Computed values

Crystal, Functional, Remark, Transition-state energy relative to the adsorbed reactant [eV]
"H-transfer step from adsorbed CHCHCHCHC to the Ru(10-15) surface, CHCHCHCHC* → CCHCHCHC* + H*", rev-vdW-DF2, this method missed its lab check, 0.06
"H-transfer step from adsorbed SiH2F to the Rh(211) surface, SiH2F* → SiHF* + H*", RPBE//rev-vdW-DF2, a bond is so stretched that an adsorbate may be little more than its pieces, 0.01